According to PBE+D3(BJ), In2 S1 Se1 [#187] has an average electron effective mass of 0.09 m_e.

According to LDA, B2 Ga1 N3 [#12] has an average electron effective mass of 0.55 m_e.

At the PBEsol level, Lu1 O7 Sc1 Si2 [#5] ([010], [001] shear strain component = +1.8%) shows an average electron effective mass of 2.04 m_e.

According to LDA, Lu1 O4 Ta1 [#115] (remark: doubtful) has an average electron effective mass of 0.65 m_e.

At the RPBE level, Cd1 Mg2 O4 Zn1 [#156] shows an average electron effective mass of 0.26 m_e.

According to PBE, Al1 Ga1 In2 O6 [#146] has an average electron effective mass of 0.22 m_e.

At the PW91 level, Al1 In1 N4 Sc2 [#10] shows an average electron effective mass of 0.52 m_e.

According to r2SCAN+D3(BJ), In1 Li1 O2 [#129] has an average electron effective mass of 0.45 m_e.

According to PBE, Al7 Ga1 N8 [#156] (biaxially strained by -2.25% in the (0001) plane) has an average electron effective mass of 0.33 m_e.

According to r2SCAN+D3(BJ), Ge1 H3 Li1 O3 [#33] has an average electron effective mass of 1.00 m_e.

According to revTPSS, Ba2 O6 Sn1 Ti1 [#123] (+1.5% strain applied along the [100] axis) (remark: doubtful) has an average electron effective mass of 0.67 m_e.

At the PBEsol level, Ba1 O6 Sr1 Ti1 Zr1 [#216] (biaxially strained by -2.4% in the (001) plane) shows an average electron effective mass of 0.56 m_e.

At the LAK level, PbZrO3 [Amm2] (-1.6% biaxial strain in the (001) plane) shows an average electron effective mass of 0.37 m_e.

At the PBE+D3 level, Cs2S3 [Cmc21] shows an average electron effective mass of 0.69 m_e.

At the r2SCAN+D3(BJ) level, Hg3 S2 Te1 [#5] (ordered P1 structure with 13% unlike-atom pairs) shows an average electron effective mass of 0.54 m_e.

At the rSCAN level, Al3PAs2 [Cmc21] (remark: doubtful) shows an average electron effective mass of 0.31 m_e.

According to PBE, an atomically thin sheet of Ga1 Ge2 S5 Sb1 (in the ScGe$_2$SbS$_5$ lattice) has an average electron effective mass of 0.18 m_e.

According to TPSS, Ge3 Hf3 N8 [#6] has an average electron effective mass of 0.30 m_e.

At the rev-vdW-DF2 level, In1 O3 Sc1 [#194] (biaxially strained by -0.75% in the (0001) plane) shows an average electron effective mass of 0.30 m_e.

At the mBJ level, Ge1 Si3 [#143] (remark: doubtful) shows an average electron effective mass of 0.31 m_e.

At the PBEsol level, Al2 Ca3 N4 [#15] shows an average electron effective mass of 1.30 m_e.

According to PBE, Cu2 Ga1 Se4 V1 [#82] has an average electron effective mass of 1.42 m_e.

At the PBE level, CaSrTi2O6 [Pmm2] (-1% biaxial strain in the (001) plane) shows an average electron effective mass of 0.69 m_e.

According to vdW-DF-C09, O8 Si3 Sn1 [#12] has an average electron effective mass of 0.36 m_e.

According to PW91, LaYAl2O6 [R32] (remark: doubtful: the k-points may have missed a band edge, or a crossing of bands) has an average electron effective mass of 1.30 m_e.

According to PBE, SrAl2ZrO6 [P-3m1] has an average electron effective mass of 1.90 m_e.

According to PBE, LaTaO4 [Cmc21] (-2.4% biaxial strain in the (001) plane) (remark: doubtful) has an average electron effective mass of 1.32 m_e.

At the r2SCAN level, Li1 Sb1 Se2 [#8] (remark: doubtful: the gap is so narrow that the bands may be inverted) shows an average electron effective mass of 0.07 m_e.

At the rVV10 level, Bi1 O6 Sr2 Ta1 [#25] (remark: doubtful) shows an average electron effective mass of 0.92 m_e.

According to PBEsol, Pb2Hg2Se3Te [Pm] (remark: doubtful) has an average electron effective mass of 0.19 m_e.

At the PBE+D3(BJ) level, Mo2 S3 Se5 W2 [#8] (biaxially strained by +2% in the (100) plane) shows an average electron effective mass of 0.59 m_e.

At the r2SCAN level, Ge1 O6 Si2 [#5] (+2.4% biaxial strain parallel to (001), zero out-of-plane strain) shows an average electron effective mass of 0.53 m_e.